Simulation summary

OH-terminated m-HfO2(-111) (terminal OH: 2.3 nm⁻², bridging OH: 2.3 nm⁻²), O atom (bonded to C and Si) of intact adsorbed SiPh(OMe)3, θ = 0.76 nm⁻² by HSE06 ΔSCF on r2SCAN+rVV10 geometries (remark: not checked against measurements) → core-level O 1s binding-energy shift (relative to O bonded to C and Si in gaseous SiPh(OMe)3, 1.42 and 1.63 Å from its heavy neighbours) -1.26 eV